DFT results

Compound  Symmetry  Theory  Result
pyrargyrite silver orthothioantimonite  -  r2SCAN+rVV10  V$_{zz}$(Ag) -15.7 ×10²¹ V/m²; silver electric field gradient (EFG) asymmetry parameter 0.66; V$_{zz}$(Sb) -22.5 ×10²¹ V/m²; antimony electric field gradient (EFG) asymmetry parameter 0.00; absolute value of the nuclear quadrupole coupling constant of antimony 296 MHz; maximum antimony nuclear quadrupole resonance (NQR) frequency 88.8 MHz
InPdHf  No. 189  r2SCAN meta-GGA  V$_{zz}$(Hf) 8.18 ×10²¹ V/m²; hafnium electric field gradient (EFG) asymmetry parameter 0.04; absolute value of the nuclear quadrupole coupling constant of hafnium 666 MHz; maximum hafnium nuclear quadrupole resonance (NQR) frequency 143 MHz; V$_{zz}$(In) 5.93 ×10²¹ V/m²; indium electric field gradient (EFG) asymmetry parameter 0.65